First-principles data

| Compound | Symmetry | System | Method | Remark | Surface energy σ [J m-2] |
|---|---|---|---|---|---|
| (100) orthorhombic GaIn4N5 surface | Imm2, No. 44 | 5.2 Å thick layer | PET-OMAD-S+D3(BJ) (machine-learned potential) | - | 1.86 |
| (110) tetragonal Cr3V5 surface | P4/mmm, No. 123 | 10.2 Å thick layer | HSE12s | doubtful: it includes the strain energy of another functional's geometry | 3.04 |
| (110) tetragonal In3HfSc2 surface | P4/mmm, No. 123 | 6.7 Å thick layer | HSE06 | doubtful: it includes the strain energy of another functional's geometry | 1.15 |
| (101) tetragonal Al4Co5W surface | P4/mmm, No. 123 | 10.9 Å thick layer | PET-OMat-S (machine-learned potential) | - | 2.70 |
| FeCo2 | C2/m | (001) surface, 7.9 Å film | EAM (force field) | - | 2.28 |
| (110) monoclinic HfCu2Se3 surface | C2/m, No. 12 | 3.7 Å thick layer | r2SCAN | - | 0.40 |
| (010) orthorhombic CoVGe surface | Pnma, No. 62 | 3.6 Å thick layer | r2SCAN | - | 2.11 |
| (110) tetragonal Ta2Ti surface | I4/mmm, No. 139 | 13.9 Å thick layer | PBEsol+SOC | - | 2.34 |
| Sc3P2 | Pnma | (010) surface, 7.5 Å film | WC | doubtful: it includes the strain energy of another functional's geometry | 1.82 |
| (001) triclinic InAg3La3 surface | P-1, No. 2 | 14.6 Å thick layer | vdW-DF | doubtful: it includes the strain energy of another functional's geometry | 0.90 |
| (10-10) trigonal Al2Ir3Mn surface | P-3m1, No. 164 | 3.7 Å thick layer | HSE06 | doubtful: it includes the strain energy of another functional's geometry | 2.87 |
| Ta7Mo | I4/mmm | (100) surface, 11.5 Å film | r2SCAN | - | 2.62 |
| (11-20) rhombohedral Al3GaBAs5 surface | R3m, No. 160 | 7.8 Å thick layer | PET-OMAD-S+D3(BJ) (machine-learned potential) | - | 0.90 |
| (101) tetragonal Pb2AlZr5 surface | I4/mcm, No. 140 | 12.3 Å thick layer | BEEF-vdW | doubtful: it includes the strain energy of another functional's geometry | 1.57 |
| Ni3AgSn2Sb | Cm | (010) surface, 8.2 Å film | MACE-MPA-0 (machine-learned potential) | - | 0.84 |
| PuSb | Fm-3m | (001) surface, 12.3 Å film | HSEsol | doubtful: it includes the strain energy of another functional's geometry | -0.20 |
| TiFe3Al2 | P4/mmm | (110) surface, 12.2 Å film | PBEsol | - | 2.42 |
| MgSc2Pd4Sn | R-3m | (11-20) surface, 4.6 Å film | WC | doubtful: it includes the strain energy of another functional's geometry | 1.37 |
| (100) tetragonal RuLaNAs surface | P4/nmm, No. 129 | 4.0 Å thick layer | r²SCAN+SOC | doubtful: it includes the strain energy of another functional's geometry | 1.19 |
| (0001) hexagonal AlPdMg2 surface | P63/mmc, No. 194 | 12.9 Å thick layer | BLYP | doubtful: it includes the strain energy of another functional's geometry | 0.53 |
| (010) orthorhombic Zn5S3Se2 surface | Imm2, No. 44 | 9.7 Å thick layer | Stillinger-Weber (force field) | - | 1.13 |
| (100) tetragonal RhBaGe3 surface | I4mm, No. 107 | 11.3 Å thick layer | LDA | doubtful: it includes the strain energy of another functional's geometry | 1.06 |
| Rb2HgGeSe4 | I-4 | (100) surface, 3.9 Å film | PET-OMat-S (machine-learned potential) | - | 0.17 |
| LaNiBi | F-43m | (110) surface, 11.7 Å film | rMS-RPBEl | doubtful: it includes the strain energy of another functional's geometry | 0.90 |